## free-standing Hf$_{0.5}$Zr$_{0.5}$O$_2$ slab (parent phase: monoclinic P21/c, orientation: (011), cation layers: 8), alternating planes of hafnium and zirconium, 1 by 2 cell, pristine surfaces
r²SCAN+rVV10 results
remark: not checked against measurements
mean bond length in cation layer 1 (counted from the surface, mean of both faces): 2.070 Å
mean bond length in cation layer 2 (counted from the surface, mean of both faces): 2.128 Å
mean bond length in cation layer 3 (counted from the surface, mean of both faces): 2.131 Å
mean bond length in cation layer 4 (counted from the surface, mean of both faces): 2.136 Å

## free-standing ZrO$_2$ slab (parent phase: monoclinic P21/c, orientation: ($\bar{1}$01), cation layers: 8), Cl substituted for O at 2 Cl per O, 1 O replaced per 35 Å² on each face
r²SCAN+rVV10 results
remark: not checked against measurements
mean bond length in cation layer 1 (counted from the surface, mean of both faces): 2.193 Å
mean bond length in cation layer 2 (counted from the surface, mean of both faces): 2.143 Å
mean bond length in cation layer 3 (counted from the surface, mean of both faces): 2.144 Å
mean bond length in cation layer 4 (counted from the surface, mean of both faces): 2.143 Å

## a free-standing (111) film of 8 cation layers cut from non-polar orthorhombic (Pbcn) HfO2, indexed on a 4.9 × 5.7 × 5.2 Å cell, bare
r²SCAN+rVV10 results
remark: not checked against measurements
mean bond length in cation layer 1 (counted from the surface, mean of both faces): 2.046 Å
mean bond length in cation layer 2 (counted from the surface, mean of both faces): 2.080 Å
mean bond length in cation layer 3 (counted from the surface, mean of both faces): 2.080 Å
mean bond length in cation layer 4 (counted from the surface, mean of both faces): 2.082 Å